Calculated properties

crystal, symmetry, case, theory, remark, DFT-r2SCAN reaction barrier for H2 dissociation starting from the free molecule and clean surface [eV]
TiCaN2, "Cmc21, No. 36", (010) surface plane, r²SCAN, "on (010), with the saddle 0.12 eV below the gas", 0